Simulation summary

At the harmonic transition-state theory on RPBE//rev-vdW-DF2 level, AlF2I(ads) → AlFI(ads) + F(ads) on RhAl(110) with mixed Al/Rh termination shows a log10 of the reaction probability per collision from the gas (300 °C) of 0.0.

According to r²SCAN+rVV10//rev-vdW-DF2, an adlayer of atomic Si on Mo/Si-terminated tetragonal MoSi2(110) (1.25 nm² cell) (remark: not checked against measurements; lies above a mixture of thinner and denser layers in rev-vdW-DF2) has a mean formation energy per adsorbate (5.6 per nm², against SiH4(g) and H2(g)) of -0.37 eV and a mean formation energy per adsorbate (8.0 per nm², against SiH4(g) and H2(g)) of -0.31 eV.

According to r²SCAN+rVV10, benzaldehyde adsorbed on β-Si3N4(0001) with 6.0 F and 6.0 NH per nm² (coverage 0.67 per nm², intact) has a net Bader charge on the adsorbate of 0.04 e and a vacuum level shift on adsorption of -0.80 eV.

According to HSE06 (partly with r²SCAN force constants) + T-matrix, Ni_Si in 4H-silicon carbide [P6_3mc] (4H polytype, hexagonal (h) Si site, charge -1, 3 unpaired electrons) (remark: not checked against measurements; the defect's scattering is probably a little low; a weak resonance can come from the cell's size; leaves out scattering by the defect's spin or reorientation; from a small supercell, whose images affect the defect strongly) has a resonant phonon-scattering frequency of 6.1 THz.